DFT results

Q: What does PBEsol+DMFT give for Co substituting for Hf in cotunnite HfO2 (Pnma) (25% Co)?
A: The long-time d-shell moment in the paramagnet (maximum over sites) is 1.113 Bohr magnetons and the largest unscreened (instantaneous) d-shell local moment is 1.643 Bohr magnetons.

Task: estimate the LDA result for the Sr₂Ca₂Bi₂S(100) surface (I4/mmm) (12.9 Å thick film).
Answer: electron work function 3.4 eV

Task: estimate the PET-OMat-S (machine-learned potential) result for AgZn4 (I4/mmm).
Answer: single-crystal elastic constant C44 9.94 GPa, ν (Hill average) 0.414, longitudinal sound speed in the polycrystalline material 3.298 km/s, polycrystalline transverse sound velocity 1.261 km/s and Debye temperature (elastic) 170.6 K

Task: estimate the LDA result for Pt at the Si position (Pt(Si)) in CsCl-type RuSi (Pm-3m) (1/16 substitution) (remark: doubtful: it includes the strain energy of another functional's geometry).
Answer: substitutional energy 2.5 eV

Task: estimate the BLYP result for W₃MoCr₂ (P4/mmm) (remark: doubtful: it includes the strain energy of another functional's geometry).
Answer: ΔH_f 0.1 eV/atom

Q: What does r²SCAN give for As at the Te position (As(Te)) (site 2 of 4) in Cd₇Se₃Te₄ (P1) (1/8 substitution)?
A: The unit-cell edge length a is 4.435 Å, the b is 7.756 Å, the lattice parameter c is 13.58 Å, the average distance from the impurity site to the 4 nearest atoms is 2.600 Å and the relative variation of the volume per atom is -1.746 %.

Q: What does rev-vdW-DF2 give for MnPtSeS₃ (Pm) (remark: not the ground state; doubtful: it relaxed to a cell whose proportions differ from the given one's by over 8%)?
A: The K_0 is 47 GPa.

Q: What does HSE06 give for the (100) surface of Y2Rh2Au (P4/mbm) (3.6 Å film) (remark: doubtful)?
A: The mean density of states in a window of roughly ±0.2 eV centred on E_F is 0.388 states/eV per atom.

Task: estimate the HSE06 result for MoIr2Co (Cmcm).
Answer: mean density of states in a window of roughly ±0.4 eV centred on E_F 0.619 states/eV per atom

Q: What does HSE06 give for Pt at the Sn position (Pt(Sn)) in Au₅Sn (R32) (x_Pt = 25%) (remark: doubtful)?
A: The mean density of states in a window of roughly ±0.4 eV centred on E_F is 0.309 states/eV per atom.

Q: What does mTASK give for LaPbO₂Cl (P2₁/m)?
A: The conduction-band effective mass is 1.05 mₑ.

Q: What does LDA give for CaY₂ZrAs₄ (P2/m)?
A: The mean density of states in a window of roughly ±0.4 eV centred on E_F is 0.185 states/eV per atom.

Task: estimate the HSE06 result for N at the O position (N(O)) (2-fold site) in hexagonal KLiSO₄ (1/24 substitution).
Answer: calculated maximum bandgap in the neighbourhood of the Fermi energy 4.111 eV, calculated occupied-unoccupied gap 1.945 eV, net magnetic moment of the simulation cell (spin only) 1 Bohr magnetons and maximum spin magnetic moment on a single atom 0.535 Bohr magnetons

Task: estimate the LDA result for the SbAlTe₃(001) surface (P-1) (21.5 Å thick film) (remark: doubtful: it includes the strain energy of another functional's geometry).
Answer: surface formation energy 0.3 J/m²

Task: estimate the PBEsol+D3(BJ) result for a sheet of ZnTe (R-3m) (1 layer).
Answer: directional harmonic mean hole mass ⟨1/m_h*⟩⁻¹ 0.223 mₑ

Task: estimate the r²SCAN result for the (110) surface of Zr4Zn3Al (P4/mmm) (8.6 Å film).
Answer: mean density of states in a window of roughly ±0.2 eV centred on E_F 0.886 states/eV per atom

Q: What does HSE06 give for the Ta₂SnO₆(010) surface (C2/m) (3.8 Å thick film)?
A: The surface formation energy is 0.5 J/m².

Task: estimate the PBEsol result for the Ga₂SSe₂(010) surface (Cm) (5.6 Å thick film).
Answer: surface formation energy 0.5 J/m²

Q: What does r²SCAN give for Be at the Si position (Be(Si)) (site 1 of 5) in SiC (P3m1) (x_Be = 5%)?
A: The unit-cell edge length a is 3.072 Å, the lattice parameter c is 12.60 Å, the average distance from the impurity site to the 4 nearest atoms is 1.918 Å and the relative variation of the volume per atom is -0.262 %.

Q: What does PBEsol give for the (100) surface of Ca4FeO5 (I4/m) (11.0 Å film)?
A: The surface formation energy is 1.0 J/m².

Task: estimate the PBEsol result for N at the O position (N(O)) (1-fold site) in SrFeCr₂O₈ (P-3) (1/24 substitution).
Answer: substitutional energy 3.3 eV

Q: What does PBEsol give for a neutral vanadium antisite on the Ta site (site 2 of 2) in Ta₄VN₅ (P-6m2) (40-atom supercell, referenced to the pure elements)?
A: The ΔE_f is 0.1 eV.

Q: What does LDA give for RuRhZnSn (F-43m)?
A: The mean density of states in a window of roughly ±0.2 eV centred on E_F is 0.310 states/eV per atom and the average v_F is 7.317 10⁵ m/s.

Task: estimate the MACE-MPA-0 (machine-learned potential) result for MnSnPb (Ima2).
Answer: volume 23 Å3/atom